Computed values

hexagonal La3RhPt2Sn3 [P-62m, no. 189], (10-10) face, 19.7 Å thick layer
functional: r2SCAN meta-GGA
E_surf: 1.15 J/m^2

CsCl-type OsAl, (1 1 0) face, 10.6 Å thick layer
functional: r2SCAN meta-GGA
E_surf: 2.68 J/m^2

monoclinic ordered CdSe0.5Te0.5 [Cm, no. 8], (0 1 0) face, 6.7 Å thick layer
functional: PET-MAD-S 1.6+D3(BJ) (machine-learned potential)
E_surf: 0.40 J/m^2

Cs2OsO2F4 [C2/m], (010) surface, 9.5 Å film
functional: GGA-PBEsol
E_surf: 0.29 J/m^2

rhombohedral Mg4Pt2PdAg [R-3m, no. 166], (11-20) face, 11.2 Å thick layer
functional: vdW-DF2
remark: doubtful: it includes the strain energy of another functional's geometry
E_surf: 0.79 J/m^2

orthorhombic Rb5Au3O2 [Pbam, no. 55], (1 0 0) face, 7.3 Å thick layer
functional: PET-MAD-S 1.6+D3(BJ) (machine-learned potential)
E_surf: 0.42 J/m^2

orthorhombic SrSeO3 [Pnma, no. 62], (1 0 0) face, 6.2 Å thick layer
functional: TM
remark: doubtful: it includes the strain energy of another functional's geometry
E_surf: 0.38 J/m^2

RuRh4Al5 [P4/mmm], (101) surface, 11.7 Å film
functional: vdW-DF-cx
remark: doubtful: it includes the strain energy of another functional's geometry
E_surf: 3.13 J/m^2

HgSnBi2 [R-3m], (11-20) surface, 8.8 Å film
functional: rev-vdW-DF2
E_surf: 0.44 J/m^2

orthorhombic YNiCu [Pmma, no. 51], (1 1 0) face, 9.4 Å thick layer
functional: WC
remark: doubtful: it includes the strain energy of another functional's geometry
E_surf: 1.60 J/m^2

TiNb2Mo [F-43m], (110) surface, 9.1 Å film
functional: HSE06 hybrid DFT
remark: doubtful: it includes the strain energy of another functional's geometry
E_surf: 2.21 J/m^2

tetragonal BaAu2InBi [I-4m2, no. 119], (1 0 0) face, 7.0 Å thick layer
functional: HSE06 hybrid DFT
remark: doubtful: it includes the strain energy of another functional's geometry
E_surf: 0.56 J/m^2

tetragonal Ti4Ru5Ga [P4/mmm, no. 123], (1 1 0) face, 6.5 Å thick layer
functional: HSE12s
remark: doubtful: it includes the strain energy of another functional's geometry
E_surf: 3.00 J/m^2

rhombohedral Fe2PtNi [R-3m, no. 166], (10-10) face, 5.3 Å thick layer
functional: r2SCAN meta-GGA
remark: doubtful: it includes the strain energy of another functional's geometry
E_surf: 1.99 J/m^2

NbW4Mo [Amm2], (010) surface, 7.9 Å film
functional: r2SCAN meta-GGA
E_surf: 3.88 J/m^2

tetragonal Y4IrAg3 [P4/mmm, no. 123], (1 1 0) face, 4.9 Å thick layer
functional: HSE06 hybrid DFT
remark: doubtful: it includes the strain energy of another functional's geometry
E_surf: 0.98 J/m^2

tetragonal Zr2O [P4_2/mnm, no. 136], (0 0 1) face, 6.5 Å thick layer
functional: HSE12s
remark: doubtful: it includes the strain energy of another functional's geometry
E_surf: 1.86 J/m^2

tetragonal Ti3TaRu4 [P4/mmm, no. 123], (1 1 0) face, 4.3 Å thick layer
functional: r2SCAN meta-GGA
E_surf: 2.50 J/m^2

monoclinic Na6MgSn2 [C2/m, no. 12], (0 1 0) face, 10.9 Å thick layer
functional: MACE-MPA-0 (machine-learned potential)
E_surf: 0.31 J/m^2

cubic MgRuCoSi [F-43m, no. 216], (1 1 0) face, 10.3 Å thick layer
functional: GGA-PBEsol
E_surf: 1.92 J/m^2

hexagonal SrPd2In [P6_3/mmc, no. 194], (11-20) face, 9.2 Å thick layer
functional: HSE06 hybrid DFT
remark: doubtful: it includes the strain energy of another functional's geometry
E_surf: 0.86 J/m^2

trigonal Y3Pd2Zn [P-3m1, no. 164], (10-10) face, 12.8 Å thick layer
functional: r2SCAN meta-GGA
E_surf: 1.17 J/m^2

orthorhombic AgCuS [Pnma, no. 62], (1 0 0) face, 11.9 Å thick layer
functional: PET-OMat-S (machine-learned potential)
E_surf: 0.55 J/m^2

hexagonal Hf3Cu4Si2 [P-62m, no. 189], (10-10) face, 10.8 Å thick layer
functional: HSE06 hybrid DFT
remark: doubtful: it includes the strain energy of another functional's geometry
E_surf: 2.38 J/m^2